{"compound": "the gas-phase abstraction WOCl4 + SiH3 → WOCl3 + SiH3Cl", "method": "ωB97X-D3(BJ)", "Hirshfeld charge q(W) in the first product [e]": 0.63, "new Si–Cl bond length in the second product [Å]": 2.05, "second-product Mayer bond order for the newly created Si–Cl bond": 1.13, "charge on the silicon centre in the second product by Hirshfeld partitioning [e]": 0.34}